formula	symmetry	case	theory	remark	result
CaIr2P2	P3221	(0001) face, top layer half a plane of Ir, then P	r²SCAN	-	work function 4.25 eV
CaYCu4Si4	P4/mmm	(001) surface, ending in Ca over Si	r²SCAN	-	work function 2.56 eV
cubic AlF3	-	-	r²SCAN	-	nearest neighbours (Al–F) 1.80 Å
alpha-Al2O3	-	silicon-vacancy pair (Si_Al–V_O)	r²SCAN	Si_Al–v_O(-3) can rearrange into a lower defect; Si_Al–v_O can rearrange into a lower defect; some electrons of Si_Al(-3) may be the host's own	binding energy (positive if they attract) (Si_Al(-3) + v_O(0) → Si_Al–v_O(-3)) 3.19 eV